Computed values

| compound | space group | functional | atomic volume [Å³/atom] |
|---|---|---|---|
| Mg3MnO4 | Pmmm | PET-OMat-S (machine-learned potential) | 10.1 |
| Sr2Ca2Si3GeN4 | Pm | HISS | 16.1 |